Computed values

Crystal  System  Method  Remark  Result
an isolated pair of neutral Ta and Pb atoms  lowest electronic state found, relative to the separate atoms  scalar-relativistic LDA  not checked against measurements  interaction energy (0.45 Å apart) 7862.3 eV; interaction energy (0.5 Å apart) 5478.6 eV; interaction energy (0.6 Å apart) 2813.4 eV; interaction energy (0.7 Å apart) 1560.9 eV; interaction energy (0.8 Å apart) 905.4 eV; interaction energy (0.9 Å apart) 544.5 eV
an isolated pair of neutral Re and Tl atoms  lowest electronic state found, relative to the separate atoms  scalar-relativistic LDA  not checked against measurements; lacks spin-orbit coupling, which matters here  interaction energy (1.2 Å apart) 139.6 eV; interaction energy (1.3 Å apart) 91.32 eV; interaction energy (1.4 Å apart) 60.23 eV; interaction energy (1.5 Å apart) 39.50 eV; interaction energy (1.6 Å apart) 25.41 eV; interaction energy (1.8 Å apart) 9.618 eV
single gas-phase pair of neutral Os and Hg atoms  ΔE = E_pair − ΣE_atom, lowest electronic state identified  scalar-relativistic ωB97M-V  not checked against measurements; lacks spin-orbit coupling, which matters here  interaction energy (1.2 Å apart) 138.4 eV; interaction energy (1.3 Å apart) 90.57 eV; interaction energy (1.4 Å apart) 59.99 eV; interaction energy (1.5 Å apart) 40.14 eV; interaction energy (1.6 Å apart) 27.06 eV; interaction energy (1.8 Å apart) 11.97 eV
an isolated pair of neutral La and Pb atoms  lowest electronic state found, relative to the separate atoms  scalar-relativistic Hartree-Fock  not checked against measurements; lacks spin-orbit coupling, which matters here  interaction energy (1.2 Å apart) 174.1 eV; interaction energy (1.3 Å apart) 119.9 eV; interaction energy (1.4 Å apart) 83.82 eV; interaction energy (1.5 Å apart) 59.19 eV; interaction energy (1.6 Å apart) 41.99 eV; interaction energy (1.8 Å apart) 20.86 eV
single gas-phase pair of neutral Ta and Hg atoms  ΔE = E_pair − ΣE_atom, lowest electronic state identified  scalar-relativistic LDA  not checked against measurements; lacks spin-orbit coupling, which matters here  interaction energy (1.2 Å apart) 126.7 eV; interaction energy (1.3 Å apart) 81.87 eV; interaction energy (1.4 Å apart) 53.40 eV; interaction energy (1.5 Å apart) 34.98 eV; interaction energy (1.6 Å apart) 22.89 eV; interaction energy (1.8 Å apart) 9.500 eV
single gas-phase pair of neutral Tc and Re atoms  ΔE = E_pair − ΣE_atom, lowest electronic state identified  scalar-relativistic PBE0  not checked against measurements; lacks spin-orbit coupling, which matters here  interaction energy (1.1 Å apart) 132.0 eV; interaction energy (1.2 Å apart) 77.80 eV; interaction energy (1.3 Å apart) 44.44 eV; interaction energy (1.4 Å apart) 24.13 eV; interaction energy (1.5 Å apart) 11.98 eV; interaction energy (1.6 Å apart) 4.834 eV